Computed values

amorphous 1:4:1 indium-gallium-zinc oxide, O atom (bonded to 1 In and 2 Ga; 2.60 Å from the defect) at an O vacancy holding one H (charge -1; as H on metal; the missing O was bonded to 2 Ga and 1 Zn; nearest metals Zn at 1.6 Å, Ga at 1.7 Å, Ga at 1.9 Å, Ga at 3.2 Å and Ga at 3.2 Å)
functional: HSE06 on r2SCAN geometries
remark: such values missed their lab check; a learned potential made the glass; metals trap two of the electrons, and in HSE06 such forms are almost never as stable as charge +1
quadrupole coupling C_Q of ¹⁷O: 2.97 MHz

amorphous 5:1:6 indium-gallium-zinc oxide, O atom (bonded to 4 Zn; 2.95 Å from the defect) at an O vacancy with one H 2.5 Å away (charge -1; as H on metal; the missing O was bonded to 2 In and 2 Zn; the metals nearest to the vacant site are In at 1.6 Å, In at 1.9 Å, In at 2.5 Å, Zn at 2.5 Å and Zn at 2.8 Å)
functional: HSE06 on r2SCAN geometries
remark: such values missed their lab check; a learned potential made the glass; it may ionize in a larger cell; metals trap two of the electrons, and in HSE06 such forms are almost never as stable as charge +1; includes a lasting rearrangement of the glass
quadrupole coupling C_Q of ¹⁷O: -3.86 MHz

amorphous 1:2:1 indium-gallium-zinc oxide, O atom (bonded to 2 Ga and 1 Zn; 3.44 Å from the defect) at an O vacancy holding one H (charge -1; as H on metal; the missing O was bonded to 2 In and 1 Ga; nearest metals Zn at 1.6 Å, Ga at 1.7 Å, In at 2.3 Å, In at 2.5 Å and In at 3.7 Å)
functional: r²SCAN
remark: such values missed their lab check; a learned potential made the glass; metals trap two of the electrons, and in HSE06 such forms are almost never as stable as charge +1
quadrupole coupling C_Q of ¹⁷O: 4.45 MHz
field-gradient asymmetry η: 0.65

amorphous InGaZnO4 (cooled at 3 K/ps), O atom (bonded to 1 In, 1 Ga and 2 Zn at 1.87 to 2.18 Å), defect-free, quenched sample 6
functional: LAK on r2SCAN geometries
remark: such values missed their lab check; a learned potential made the glass
quadrupole coupling C_Q of ¹⁷O: -2.12 MHz

gallium zinc oxide (amorphous, 5 Ga per 1 Zn), O atom (bonded to 3 Ga at 1.81 to 2.03 Å), undefected host, quenched structure no. 4
functional: r2SCAN with semicore states
remark: such values missed their lab check; a learned potential made the glass
quadrupole coupling C_Q of ¹⁷O: 5.27 MHz

amorphous In2O3, O atom (bonded to 4 In; 2.66 Å from the defect) at interstitial H (charge +1; as a hydroxyl; nearest metals In at 2.5 Å, In at 2.6 Å, In at 2.7 Å, In at 2.8 Å and In at 2.9 Å)
functional: HSE06 on r2SCAN geometries
remark: such values missed their lab check; a learned potential made the glass
quadrupole coupling C_Q of ¹⁷O: 2.37 MHz

gallium zinc oxide (amorphous, 1 Ga per 1 Zn), O atom (bonded to 2 Ga and 1 Zn; to 2 Ga and 2 Zn without the defect; 2.19 Å from the defect) at an O vacancy (charge +2; the missing O was bonded to 2 Ga and 2 Zn; nearest metals Ga at 2.2 Å, Zn at 2.4 Å, Zn at 2.5 Å, Ga at 2.6 Å and Ga at 3.2 Å)
functional: HSE06 on r2SCAN geometries
remark: such values missed their lab check; a learned potential made the glass
quadrupole coupling C_Q of ¹⁷O: 5.59 MHz

amorphous In-Ga-Zn oxide (In:Ga:Zn = 2:1:1), O atom (bonded to 2 In and 2 Zn; 3.75 Å from the defect) at an O vacancy with one H 2.6 Å away (charge -1; as H on metal; the missing O was bonded to 3 In; the metals nearest to the vacant site are In at 1.7 Å, In at 1.8 Å, In at 2.3 Å, In at 3.1 Å and Ga at 3.4 Å)
functional: HSE06 on r2SCAN geometries
remark: such values missed their lab check; a learned potential made the glass; it may ionize in a larger cell; metals trap two of the electrons, and in HSE06 such forms are almost never as stable as charge +1
quadrupole coupling C_Q of ¹⁷O: 1.01 MHz

indium gallium oxide (amorphous, 2 In per 1 Ga), O atom (bonded to 3 In and 1 Ga at 1.95 to 2.30 Å), undefected host, quenched structure no. 4
functional: LAK on r2SCAN geometries
remark: such values missed their lab check; a learned potential made the glass
quadrupole coupling C_Q of ¹⁷O: 2.56 MHz

amorphous 3:2:1 indium-gallium-zinc oxide, O atom (bonded to 1 In, 1 Ga and 1 Zn at 1.86 to 2.11 Å), undefected host, quenched structure no. 3
functional: LAK on r2SCAN geometries
remark: such values missed their lab check; a learned potential made the glass
quadrupole coupling C_Q of ¹⁷O: 6.40 MHz

gallium zinc oxide (amorphous, 2 Ga per 1 Zn), O atom (bonded to 2 Ga and 2 Zn; 3.78 Å from the defect) at an O vacancy (charge 0; the missing O was bonded to 2 Ga and 1 Zn; nearest metals Ga at 1.4 Å, Zn at 1.7 Å, Ga at 1.8 Å, Zn at 3.3 Å and Ga at 3.5 Å)
functional: HSE06 on r2SCAN geometries
remark: such values missed their lab check; a learned potential made the glass
quadrupole coupling C_Q of ¹⁷O: -2.80 MHz

amorphous 1:3:2 indium-gallium-zinc oxide, O atom (bonded to 2 In and 1 Ga; 3.01 Å from the defect) at an O vacancy (charge +2; the missing O was bonded to 2 Ga and 1 Zn; nearest metals Ga at 1.9 Å, Zn at 2.1 Å, Ga at 2.6 Å, Ga at 3.2 Å and Zn at 3.3 Å)
functional: LAK on r2SCAN geometries
remark: such values missed their lab check; a learned potential made the glass
quadrupole coupling C_Q of ¹⁷O: 3.75 MHz

gallium zinc oxide (amorphous, 1 Ga per 5 Zn), O atom (neighbours Ga at 1.85 Å (which has 4 O), Ga at 1.89 Å (4 O), Zn at 2.13 Å (2 O), Zn at 2.20 Å (5 O); 3.36 Å from the defect) at an O vacancy holding one H (charge -1; as H on metal; the missing O was bonded to 1 Ga and 3 Zn; nearest metals Zn at 1.6 Å, Zn at 2.2 Å, Zn at 2.2 Å, Ga at 2.3 Å and Zn at 3.3 Å)
functional: LAK on r2SCAN geometries
remark: such values missed their lab check; a learned potential made the glass; it may ionize in a larger cell; metals trap two of the electrons, and in HSE06 such forms are almost never as stable as charge +1; the sign means little, as η is near 1
quadrupole coupling C_Q of ¹⁷O: 4.02 MHz
field-gradient asymmetry η: 0.92

amorphous 1:1:2 indium-gallium-zinc oxide, O atom (bonded to 1 In, 1 Ga and 1 Zn; 2.86 Å from the defect) at an O vacancy holding one H (charge -1; as H on metal; the missing O was bonded to 1 In, 1 Ga and 2 Zn; nearest metals In at 2.0 Å, Zn at 2.0 Å, Zn at 2.1 Å, Ga at 2.2 Å and Zn at 3.4 Å)
functional: r²SCAN
remark: such values missed their lab check; a learned potential made the glass; metals trap two of the electrons, and in HSE06 such forms are almost never as stable as charge +1
quadrupole coupling C_Q of ¹⁷O: 5.18 MHz
field-gradient asymmetry η: 0.43

amorphous In-Ga oxide (In:Ga = 1:2), O atom (bonded to 3 Ga; 3.97 Å from the defect) at interstitial H (charge -1; as a hydroxyl; nearest metals Ga at 2.3 Å, Ga at 2.5 Å, Ga at 2.5 Å, Ga at 2.6 Å and In at 3.0 Å)
functional: HSE06 on r2SCAN geometries
remark: such values missed their lab check; a learned potential made the glass; metals trap two of the electrons, and in HSE06 such forms are almost never as stable as charge +1; includes a lasting rearrangement of the glass
quadrupole coupling C_Q of ¹⁷O: 4.57 MHz

indium zinc oxide (amorphous, 2 In per 1 Zn), O atom (bonded to 2 In and 1 Zn; 2.85 Å from the defect) at an O vacancy (charge +2; the missing O was bonded to 3 In and 1 Zn; nearest metals Zn at 2.1 Å, In at 2.4 Å, In at 2.5 Å, In at 3.0 Å and Zn at 3.7 Å)
functional: r²SCAN
remark: such values missed their lab check; a learned potential made the glass; includes a lasting rearrangement of the glass
quadrupole coupling C_Q of ¹⁷O: 5.91 MHz
field-gradient asymmetry η: 0.65

gallium zinc oxide (amorphous, 1 Ga per 2 Zn), O atom (bonded to 1 Ga and 2 Zn; 2.82 Å from the defect) at an O vacancy (charge 0; the missing O was bonded to 1 Ga and 2 Zn; nearest metals Zn at 1.6 Å, Zn at 1.6 Å, Ga at 1.6 Å, Zn at 3.3 Å and Zn at 3.4 Å)
functional: r²SCAN
remark: such values missed their lab check; a learned potential made the glass
quadrupole coupling C_Q of ¹⁷O: 4.55 MHz
field-gradient asymmetry η: 0.81

amorphous 1:3:6 indium-gallium-zinc oxide, O atom (bonded to 2 Ga and 1 Zn; 2.60 Å from the defect) at interstitial H (charge -1; as H on metal; nearest metals Zn at 1.6 Å, Zn at 1.8 Å, Zn at 2.6 Å, Ga at 2.9 Å and Ga at 3.4 Å)
functional: r²SCAN
remark: such values missed their lab check; a learned potential made the glass; usually not the lowest form at this charge; includes a lasting rearrangement of the glass
quadrupole coupling C_Q of ¹⁷O: 4.35 MHz
field-gradient asymmetry η: 0.71

amorphous In-Ga-Zn oxide (In:Ga:Zn = 2:1:2), O atom (bonded to 2 In and 2 Zn; 2.92 Å from the defect) at interstitial H (charge +1; as a hydroxyl; nearest metals Zn at 2.4 Å, Zn at 2.5 Å, Zn at 2.5 Å, In at 2.6 Å and In at 3.0 Å)
functional: r²SCAN
remark: such values missed their lab check; a learned potential made the glass; includes a lasting rearrangement of the glass
quadrupole coupling C_Q of ¹⁷O: 1.97 MHz
field-gradient asymmetry η: 0.86

indium gallium oxide (amorphous, 1 In per 5 Ga), O atom (bonded to 1 In and 2 Ga; 3.86 Å from the defect) at interstitial H (charge -1; as H on metal; nearest metals Ga at 1.5 Å, Ga at 2.7 Å, Ga at 2.9 Å, In at 3.2 Å and Ga at 3.3 Å)
functional: HSE06 on r2SCAN geometries
remark: such values missed their lab check; a learned potential made the glass; usually not the lowest form at this charge; includes a lasting rearrangement of the glass
quadrupole coupling C_Q of ¹⁷O: 4.07 MHz

indium gallium oxide (amorphous, 1 In per 1 Ga), O atom (bonded to 1 In and 2 Ga; 3.11 Å from the defect) at an O vacancy (charge +2; the missing O was bonded to 1 In and 2 Ga; nearest metals Ga at 2.2 Å, Ga at 2.3 Å, In at 2.5 Å, Ga at 2.8 Å and Ga at 3.6 Å)
functional: r²SCAN
remark: such values missed their lab check; a learned potential made the glass
quadrupole coupling C_Q of ¹⁷O: 4.11 MHz
field-gradient asymmetry η: 0.43

amorphous 2:3:1 indium-gallium-zinc oxide, O atom (bonded to 1 In and 1 Ga; 2.59 Å from the defect) at an O vacancy with one H 2.5 Å away (charge -1; as H on metal; the missing O was bonded to 2 Ga and 1 Zn; the metals nearest to the vacant site are Ga at 1.4 Å, Zn at 1.6 Å, Ga at 2.9 Å, Ga at 3.4 Å and Zn at 3.4 Å)
functional: HSE06 on r2SCAN geometries
remark: such values missed their lab check; a learned potential made the glass; metals trap two of the electrons, and in HSE06 such forms are almost never as stable as charge +1
quadrupole coupling C_Q of ¹⁷O: -6.70 MHz

amorphous In-Zn oxide (In:Zn = 1:2), O atom (bonded to 3 In and 1 Zn at 1.95 to 2.59 Å), defect-free, quenched sample 4
functional: r2SCAN with semicore states
remark: such values missed their lab check; a learned potential made the glass
quadrupole coupling C_Q of ¹⁷O: 3.99 MHz

amorphous Ga2O3 (a-Ga2O3), O atom (bonded to 2 Ga; to 3 Ga without the defect; 2.84 Å from the defect) at an O vacancy (charge 0; the missing O was bonded to 3 Ga; nearest metals Ga at 1.4 Å, Ga at 1.7 Å, Ga at 2.3 Å, Ga at 3.3 Å and Ga at 3.4 Å)
functional: r²SCAN
remark: such values missed their lab check; a learned potential made the glass; includes a lasting rearrangement of the glass
quadrupole coupling C_Q of ¹⁷O: 5.83 MHz
field-gradient asymmetry η: 0.66

amorphous 5:1:3 indium-gallium-zinc oxide, O atom (bonded to 2 In and 2 Zn; 3.23 Å from the defect) at an O vacancy (charge 0; the missing O was bonded to 1 In, 1 Ga and 1 Zn; nearest metals Ga at 1.4 Å, Zn at 1.6 Å, In at 2.1 Å, Zn at 3.3 Å and Zn at 3.4 Å)
functional: r²SCAN
remark: such values missed their lab check; a learned potential made the glass
quadrupole coupling C_Q of ¹⁷O: -1.59 MHz
field-gradient asymmetry η: 0.78

indium zinc oxide (amorphous, 5 In per 1 Zn), O atom (bonded to 3 In and 1 Zn; 2.91 Å from the defect) at an O vacancy holding one H (charge +1; as H on metal; the missing O was bonded to 2 In and 1 Zn; nearest metals Zn at 1.9 Å, In at 2.2 Å, In at 2.6 Å, Zn at 2.7 Å and In at 3.3 Å)
functional: r²SCAN
remark: such values missed their lab check; a learned potential made the glass; includes a lasting rearrangement of the glass
quadrupole coupling C_Q of ¹⁷O: 4.59 MHz
field-gradient asymmetry η: 0.56

amorphous In-Ga-Zn oxide (In:Ga:Zn = 4:1:1), O atom (bonded to 4 In; to 3 In without the defect; 3.75 Å from the defect) at interstitial H (charge +1; as a hydroxyl; nearest metals Ga at 2.7 Å, Ga at 2.7 Å, In at 2.8 Å, In at 2.8 Å and In at 3.0 Å)
functional: HSE06 on r2SCAN geometries
remark: such values missed their lab check; a learned potential made the glass; the sign means little, as η is near 1
quadrupole coupling C_Q of ¹⁷O: -2.06 MHz

indium zinc oxide (amorphous, 1 In per 1 Zn), O atom (bonded to 2 In and 2 Zn; 3.43 Å from the defect) at interstitial H (charge -1; as H on metal; nearest metals Zn at 1.7 Å, Zn at 1.7 Å, Zn at 2.1 Å, In at 3.4 Å and Zn at 3.5 Å)
functional: HSE06 on r2SCAN geometries
remark: such values missed their lab check; a learned potential made the glass; usually not the lowest form at this charge; includes a lasting rearrangement of the glass
quadrupole coupling C_Q of ¹⁷O: -2.75 MHz

amorphous 10:1:1 indium-gallium-zinc oxide, O atom (bonded to 4 In at 2.13 to 2.31 Å), undefected host, quenched structure no. 6
functional: r2SCAN with semicore states
remark: such values missed their lab check; a learned potential made the glass
quadrupole coupling C_Q of ¹⁷O: -1.75 MHz

amorphous 1:1:4 indium-gallium-zinc oxide, O atom (bonded to 4 Zn; 2.92 Å from the defect) at interstitial H (charge -1; as a hydroxyl; nearest metals Zn at 2.3 Å, Zn at 2.5 Å, Zn at 2.5 Å, Zn at 2.6 Å and Ga at 2.9 Å)
functional: LAK on r2SCAN geometries
remark: such values missed their lab check; a learned potential made the glass; it may ionize in a larger cell; metals trap two of the electrons, and in HSE06 such forms are almost never as stable as charge +1; includes a lasting rearrangement of the glass
quadrupole coupling C_Q of ¹⁷O: -1.72 MHz

amorphous 2:1:3 indium-gallium-zinc oxide, O atom (bonded to 1 In and 3 Zn; 3.52 Å from the defect) at interstitial H (charge +1; as a hydroxyl; nearest metals In at 2.7 Å, In at 2.8 Å, Zn at 2.8 Å, Zn at 2.8 Å and Ga at 3.1 Å)
functional: r²SCAN
remark: such values missed their lab check; a learned potential made the glass; includes a lasting rearrangement of the glass
quadrupole coupling C_Q of ¹⁷O: -1.83 MHz
field-gradient asymmetry η: 0.16

indium gallium oxide (amorphous, 3 In per 1 Ga), O atom (of a hydroxyl; neighbours In at 2.23 Å (which has 6 O), In at 2.24 Å (5 O), In at 2.35 Å (6 O); H at 1.027 Å; 1.03 Å from the defect) at interstitial H (charge -1; as a hydroxyl; nearest metals In at 2.3 Å, In at 2.4 Å, In at 2.7 Å, In at 2.9 Å and In at 2.9 Å)
functional: r²SCAN
remark: such values missed their lab check; a learned potential made the glass; metals trap two of the electrons, and in HSE06 such forms are almost never as stable as charge +1
quadrupole coupling C_Q of ¹⁷O: -3.11 MHz
field-gradient asymmetry η: 0.36